With DFT-LDA, we obtain for the (100) surface plane of UNi2As2 (P4/nmm) (8.3-Å-thick slab) a density of states N(E) averaged over approximately E_F ± 0.2 eV of 2.038 states/eV per atom, a spin polarization around the Fermi energy of 73.48 % and a maximum local spin moment of 1.905 Bohr magnetons.

Calculations on a substitutional Pb impurity at the Ge site (PbGe) in Ba2GeSe4 (P21/m) (substitution level 1/4) with hybrid DFT (HSE06) (remark: doubtful: it includes the strain energy of another functional's geometry) yield a ΔE_sub of 1.23 eV.

Calculations on Sc2Ru3Ni (R-3m) with DFT (PBEsol) yield a V/N of 15.2 Å3/atom.

Calculations on La2CrO6 (C2/c) with hybrid DFT (HSE06) yield an enthalpy of formation of -2.76 eV/atom.